Computed values

| formula | symmetry | case | theory | remark | result | observed |
|---|---|---|---|---|---|---|
| (11-20) rhombohedral InAl<sub>3</sub>AsSb<sub>3</sub> surface | R3m, No. 160 | 17.3-Å-thick slab | GGA-PBEsol | - | mean distance to the nearest neighbour 2.579 Å; distance between the film's outermost nuclei 16.57 Å; shortest distance between two atoms 2.442 Å | - |
| (100) orthorhombic ordered TaAs<sub>0.5</sub>P<sub>0.5</sub> surface | Imm2, No. 44 | 10.1-Å-thick slab | GGA-PBE | - | work function 4.7 eV | - |
| (111) L12 Ni<sub>3</sub>Pd surface | Pm-3m, No. 221 | 6.3-Å-thick slab | AM05 | doubtful: it includes the strain energy of another functional's geometry | surface energy 2.3 J/m² | - |
| (11-20) rhombohedral CuAgBr<sub>2</sub> surface | R3m, No. 160 | 8.4-Å-thick slab | GGA-PBEsol | doubtful: it includes the strain energy of another functional's geometry | surface energy 0.1 J/m² | - |
| (001) C11b NbSi<sub>2</sub> surface | I4/mmm, No. 139 | 12.3-Å-thick slab | GGA-PBE | - | work function 4.2 eV | NbSi2 (P6222): work function 4.2 eV |
| TiNbCN | P4/mmm | (110) surface, 6.5 Å film | r2SCAN meta-GGA | doubtful: it includes the strain energy of another functional's geometry | surface energy 1.4 J/m² | - |
| tetragonal CdAs<sub>2</sub> | I4<sub>1</sub>22, No. 98 | selenium-for-arsenic substitution, 25% Se doping | r2SCAN meta-GGA | - | lattice constant c 5.033 Å; mean distance from the doped site to its 4 nearest neighbours 2.699 Å; change in volume per atom 2.297 % | - |
| tetragonal CuAgCo<sub>2</sub> | P4mm, No. 99 | - | MACE-MPA-0 (machine-learned potential) | - | lowest optical phonon at the zone centre (negative if imaginary) 91.04 cm⁻¹ | - |
| CaAsTe3 | R-3 | sheet, 2 layers | PBE+D3(BJ) | - | mean distance to the nearest neighbour 2.691 Å; height between the outermost atoms 11.13 Å; mean spacing of the layers 7.231 Å | - |
| monoclinic ordered TiGe<sub>0.25</sub>Si<sub>1.75</sub> | C2, No. 5 | aluminum-for-silicon substitution (site 5 of 5), 7.14% Al doping | GGA-PBEsol | - | density of states within about 0.4 eV of the Fermi level 0.407 states/eV per atom | - |
| spinel Si<sub>3</sub>N<sub>4</sub> | - | neutral silicon monovacancy (4-fold site), 28-atom simulation cell, Si-rich chemical potentials | PBEsol+D3(BJ) | doubtful: it includes the strain energy of another functional's geometry | defect formation energy 10.6 eV | - |
| InGa2Al2As5 | Cm | (010) surface, 8.2 Å film | HSE06@PBE | - | electron affinity 3.7 eV | - |